DFT results

| crystal | case | functional | remark | result |
|---|---|---|---|---|
| short-circuited W(110)/Pca2_1-Hf$_{0.5}$Zr$_{0.5}$O$_2$(001)/W(110) heterostructure | 8 cation planes thick, ordered alloy, bcc W strained to fit the film, abrupt single-domain model, polarization counted from cubic fluorite, polarized from bottom to top, with one added H atom in the top electrode, one per 79 Å², neutral cell | r²SCAN+rVV10 | not checked against measurements | formation energy of the inserted hydrogen atom relative to H$_2$ at 0 K, uncorrected 0.40 eV; defect-induced change in total Bader electron population of the bottom electrode's host atoms -0.01; number of electrons accepted from the defect by the atoms of the top electrode itself, from Bader charge analysis -0.46; Bader charge of the added H -0.48 e; depth of the added H past the electrode's first metal plane 0.96 Å |
| a shorted capacitor of wurtzite Al0.67Sc0.33N (0001) between Ti-ended TiN(111) electrodes | 8 cation planes thick, ordered alloy with zigzag chains of the rarer cation, rock-salt TiN strained to fit the film, abrupt single-domain model, polarized from bottom to top, with one added H atom in the layer of cation plane 7 from the bottom, one per 55 Å², neutral cell | RPBE on r²SCAN+rVV10 geometries | not checked against measurements; the electrode is strained by up to 5.6% | formation energy of the inserted hydrogen atom relative to H$_2$ at 0 K, uncorrected 0.93 eV |